Computed values

At the HISS level, Ti8N (titanium nitride) [No. 136] shows a calculated band-gap energy of 0.00 eV. According to DFT-HSE06, Mg2BO3F [No. 167] has a ρ_calc of 1.894 g/cc, an average nearest-neighbor distance of 1.586 angstrom, an a-axis lattice constant of 4.964 angstrom, a lattice constant c of 31.16 angstrom and a Mg-site bond length averaged over the 4 nearest neighbours of 1.932 angstrom.